First-principles data

crystal & symmetry & theory & result \\
\hline
rhombohedral ZrH2Po & R3m & DFT (r2SCAN) & nearest neighbours (Zr–H) 2.12 Å; nearest neighbours (H–H) 2.16 Å; nearest neighbours (H–Po) 2.79 Å \\
trigonal PbNpZrO6 & P-31c & DFT (r2SCAN) & formation energy -2.83 eV per atom \\
orthorhombic Ba4PdAg3 & Pmm2 & DFT (r2SCAN) & formation energy -0.34 eV per atom \\
hexagonal Co2Ir & P6/mmm & DFT (r2SCAN) & reflectance (450 nm) 65 %; reflectance (550 nm) 65 %; reflectance (633 nm) 64 %; reflectance (650 nm) 64 % \\
tetragonal YIrP & I41md & DFT (r2SCAN) & volume 18.7 Å³ per atom \\
orthorhombic Ca3Cu2Zn2Si4 & Immm & DFT (r2SCAN) & shear modulus 47.2 GPa; Young's modulus 117 GPa; Poisson ratio 0.24; density 3.95 g/cm³; hydrostatic bulk modulus 72.5 GPa; universal anisotropy index 0.40 \\
triclinic Li2CuPdF6 & P1 & DFT (r2SCAN) & hole mass (at 13° from the normal to the ac plane) 4.3 m_e; hole mass (at 17° from c) 12 m_e; hole mass (at 11° from a) 15 m_e \\
monoclinic Mn2SnF6 & C2/m & hybrid DFT (HSE06) & sizes of the largest moments within atomic spheres (Mn) 4.23 μB \\
monoclinic C23H12OS2 & C2 & r²SCAN+rVV10 & distance to the next valence band 0.00 eV \\
orthorhombic Ni2MnS4 & Imma & DFT (r2SCAN) & nearest neighbours (Ni–S) 2.18 Å; nearest neighbours (Mn–S) 2.36 Å \\
Ca3Fe2Ga2O10 & Pc & hybrid DFT (HSE06) & theoretical least direct gap 1.56 eV \\
Mo3Fe & Cmmm & DFT (r2SCAN) & electrons per atom (filled shells, Mo 4d) 5.2; band centre from the Fermi level (filled shells, Mo 4d) -2.91 eV; electrons per atom (filled shells, Fe 3d) 6.6; band centre from the Fermi level (filled shells, Fe 3d) -2.81 eV \\
orthorhombic Sc4SbTe3 & Cmmm & r²SCAN+rVV10 & plasma frequency 3.87 eV; rms Fermi velocity 4.88 ×10⁵ m/s; resistivity times mean free path 17.1 ×10⁻¹⁶ Ω m²; lowest plasma frequency 3.67 eV; highest plasma frequency 4.06 eV; resistivity times mean free path along best axis 15.8 ×10⁻¹⁶ Ω m² \\
monoclinic Ca2Pt2Cu & C2/c & DFT (r2SCAN) & electrons per atom (filled shells, Pt 5d) 9.4; band centre from the Fermi level (filled shells, Pt 5d) -3.06 eV; electrons per atom (filled shells, Cu 3d) 9.8; band centre from the Fermi level (filled shells, Cu 3d) -2.59 eV \\
NiAs-type CrSb & - & DFT (r2SCAN) & quadrupole coupling size (Sb) 92.8 MHz; highest NQR line (Sb) 27.8 MHz \\
monoclinic Ca3MgRh & C2/m & DFT (r2SCAN) & nearest neighbours (Mg–Rh) 2.64 Å; nearest neighbours (Ca–Rh) 2.87 Å \\